[r2SCAN molecular dynamics] bare (110) face of W, one impact of a neutral 25 eV H atom, incidence: normal, impact parameters: 0.87 Å (first-layer W) and 0.84 Å (W, 2.1 Å deep), slab temperature: 0 K, depth origin: topmost host atom, positive downward (remark: one trajectory, not a mean; leaves out the loss to the electrons, which may be larger): projectile depth after 5.6 fs = 0.66 Å, projectile depth after 6.5 fs = 1.09 Å, projectile depth after 18.3 fs = 6.03 Å, projectile depth after 31.6 fs = 0.91 Å, projectile depth after 37.7 fs = 1.94 Å, projectile depth after 43.8 fs = 1.07 Å